First-principles data

We ran r2SCAN on Ta(Nb) (next to 2 Mo, 4 Nb and 2 W) in Nb₂WMo₄ (Fmm2) (25% Ta) and found that its lattice constant a is 3.187 Å, its lattice constant b is 4.524 Å, its lattice constant c is 31.56 Å, its mean distance from the doped site to its 8 nearest neighbours is 2.784 Å and its change in volume per atom is -0.011 %. We ran r2SCAN on Te(Se) (site 2 of 2) in ordered ZnS₀.₂₅Se₀.₇₅ (P4̄m2) (1 in 12) and found that its lattice constant a is 3.982 Å, its lattice constant c is 11.22 Å, its mean distance from the doped site to its 4 nearest neighbours is 2.582 Å and its change in volume per atom is 1.522 %.